Computed values

| compound | symmetry | functional | volume [Å³ per atom] |
|---|---|---|---|
| copper(II) metavanadate | P-1 | GGA-PBEsol | 13 |